Calculations on Ba4 Ni1 (space group Pm-3m, No. 221) with MS-B86bl yield a formation energy of 0.07 eV per atom.
Calculations on Ti6AgSe8 (space group R-3) with DFT-PBEsol yield a formation energy of -0.98 eV per atom.
With SCAN+rVV10, we obtain for Au1 Pb2 Pt1 (space group P-3m1, No. 164) a formation energy of -0.18 eV per atom.
Calculations on Al2 C2 Nb1 Zr3 (space group P-3m1, No. 164) (P-3m1 ordered phase, 0% dissimilar pairs) with DFT-PBEsol yield a formation energy of -0.67 eV per atom.